Calculated properties

Q: What does HSE06 give for monoclinic Ge2In2O7 (-1.2% biaxial strain in the (100) plane) (remark: doubtful: two programs disagree under PBEsol)?
A: The mean distance to the nearest neighbour is 1.806 Å, the shortest distance from O to its first shell of neighbours is 1.719 Å and the longest distance from O to its first shell of neighbours is 1.746 Å.

Task: estimate the PBEsol result for the Mn-Ir-Ni-Al compound MnIrNiAl in Pmmm.
Answer: volume 12.7 Å³/atom